Simulation summary

[HSE06] Ta2Te3, tellurium-site sulfur (site 2 of 3) in a sheet, on 1 of 18 sublattice sites (remark: doubtful): work function = 5.0 eV